First-principles data

ωB97M-V//ωB97X-D3(BJ) predicts that the breakup of the free AuO⁺ molecular ion into atomic gold and O⁺ (remark: not checked against measurements; includes a large, rough spin-orbit shift) has a dissociation energy at 0 K of 6.15 eV.

HSE06 predicts that interstitial O in non-crystalline Ga-Zn oxide of metal ratio Ga:Zn = 1:5 (site where the 0 charge state forms a peroxide anion, one O coordinated to three Zn at 2.01, 2.05 and 2.08 Å, the other to two Zn at 2.00 and 2.14 Å) (remark: a learned potential made the glass; not checked against measurements, and a related check on crystals missed; one site in one model; includes a lasting rearrangement of the glass) has a transition level (2−/0) above E_v of 1.44 eV.

PBEsol predicts that B1-phase Al0.75Sc0.25N with B occupying 12.5% of cation sites (fully relaxed Al30Sc12B6N48 supercell, one special quasi-random structure) (remark: the same calculation in r2SCAN+rVV10 missed its lab check) has a ΔE vs. wurtzite (B4) of 96.1 meV per formula unit.

DD-PBE0 on HSE06 geometries gives interstitial Y (Y_i) in diamond cubic silicon (charge +2, spin 1/2, about C3v symmetry, nucleus: Y with 10 Si at 2.55 to 2.87 Å, part of the defect and with the most spin) (remark: hardly checked against measurements for such a metal; the orbital term is left out, and may be large; the isotropic part lacks core polarization) an A_iso(⁸⁹Y) of -0.54 MHz and an anisotropic ⁸⁹Y hyperfine parameter b (A∥ = a + 2b) of -1.74 MHz.

scalar-relativistic r2SCAN predicts that an isolated pair of neutral Ni and Rb atoms (lowest electronic state found) has a highest occupied molecular orbital (HOMO) energy at r = 1.2 Å of -3.03 eV, a highest occupied molecular orbital (HOMO) energy at r = 1.3 Å of -3.01 eV, a highest occupied molecular orbital (HOMO) energy at r = 1.4 Å of -3.00 eV, a highest occupied molecular orbital (HOMO) energy at r = 1.5 Å of -2.99 eV, a highest occupied molecular orbital (HOMO) energy at r = 1.6 Å of -3.00 eV and a highest occupied molecular orbital (HOMO) energy at r = 1.8 Å of -3.11 eV.

HSE06 (relaxed in HSE06) predicts that interstitial molecular N2 in amorphous indium zinc oxide (In:Zn = 2:1) (site: beside a void, form at q = 0: N2 molecule, metal bonds: In at 2.61 Å on the first N, none on the second N, E_C − E_F = 0 eV, reference: N2(g)) (remark: a learned potential made the glass; not checked against measurements; without dispersion; one site in one model) has an energy required to form the defect in charge state 0 of 1.67 eV.

PBE0-D3(BJ) gives the gas-phase reaction SiH3OCH(CH2N(CH3)2)(CH3) → Hdmap + SiH2 (Hdmap: 1-dimethylamino-2-propanol) (remark: the same calculation in ωB97M-V missed its lab check on main-group barriers; the saddle lies below the separated products) an activation enthalpy ΔH‡ at 298 K, one step of 251.4 kJ/mol and an activation entropy of an individual reaction step at 298 K and 1 bar of -17 J/(mol K).

LC-ωPBE-D3(BJ)/SMD//B3LYP-D4 predicts that the cleavage of the Si–N bond by HF in water for the Si(OH)3-N(CH3)2 cluster model of SiCN (1 M etchant, 3 more waters treated explicitly, associative channel) (remark: this method missed its lab check) has a free energy of the pre-reaction complex with respect to the isolated reactants at 25 °C of -17.2 kJ/mol, a ΔG‡(TS1) vs. separated reactants (Si–F formation, 25 °C) of -2.9 kJ/mol, a ΔG(INT) vs. separated reactants (adduct, 25 °C) of -51.6 kJ/mol, a ΔG_TS2 (Si-N breaking + H transfer, T = 25 °C, relative to the free reactants) of -29.6 kJ/mol and a relative free energy of the product complex (PC) at 25 °C, with the sum of the isolated reactants set to zero of -72.5 kJ/mol.

harmonic transition-state theory on RPBE//rev-vdW-DF2 gives the reaction TiCl4* + AlCl3* → AlCl4* + TiCl3* on Al-terminated γ-TiAl(110) (remark: may include the slab's own magnetism; close to its periodic image, so may depend on the cell's size) a log10 of the reverse rate coefficient in s⁻¹ per surface site at 300 °C, for unit coverages of the reacting species of 7.7.

HSE06 on r2SCAN geometries gives an O atom (bonded to 1 In, 1 Ga and 1 Zn; 3.76 Å from the defect) at an O vacancy (charge +2; the missing O was bonded to 1 In and 2 Zn; nearest metals Zn at 2.6 Å, Zn at 2.7 Å, In at 3.1 Å, Zn at 3.5 Å and Ga at 3.6 Å) in amorphous InGaZnO4 cooled from the melt at 270 K/ps (remark: such values missed their lab check; a learned potential made the glass; includes a lasting rearrangement of the glass) a ¹⁷O quadrupole coupling constant (C_Q) of 4.06 MHz.

HSE06-D3(BJ)//r2SCAN+rVV10 gives the ligand transfer F* + SiHCl(CH3)2 → Cl* + SiHF(CH3)2, which hands Cl to a top Hf atom (originally bonded to 5 F and 3 O) on m-HfO2(-111) fluorinated to 18.3 F per nm² (1.31 nm² supercell) (remark: r2SCAN+rVV10 missed its lab check on barriers; a lower path may exist; includes a rearrangement after desorption; the starting site has a lower form; the surface is metastable, as it has a lower form) a highest overall barrier between any state and a later state, with the desorption step counted of 1.75 eV.

r2SCAN predicts that tetragonal lutetium nickel silicide LuNi2Si2 (I4/mmm) (remark: not checked against measurements) has a Fermi surface area (both spin channels included) of 31.5 Å⁻², a Fermi velocity averaged over the Fermi surface of 5.39 ×10⁵ m/s and a g(E_F), electronic density of states per atom at the Fermi level of 0.634 states/(eV atom).